First-principles data

With rev-vdW-DF2, we obtain for the band of the symmetric N-H stretch of weakly hydrogen-bonded NH2 bonded to Hf and Si (2 modes per cell) at the reacting site after the step N-H* + N-Hf(NH2)3* → (N)2Hf(NH2)2* + NH3 (earlier: HfCl4 binds at N-H and loses Cl as HCl, then NH3 replaces the grafted group's Cl with NH2, releasing HCl (three times)) on NH$_2$/NH-terminated β-Si$_3$N$_4$(0001) (6.0 NH$_2$ nm⁻², 6.0 NH nm⁻²) (computational cell 1.5 nm² in area) (remark: the product may have lower forms) a mean length of the stretching bonds of 1.028 Å.